Calculated properties

BaSr2NiO4 (C2/c), at 7.5 GPa by hybrid DFT (HSE06) => net spin moment 0.25 μB/atom